First-principles data

We ran r2SCAN meta-GGA on SrMnN2 (No. 4) and found that its ΔHf is -0.7 eV per atom.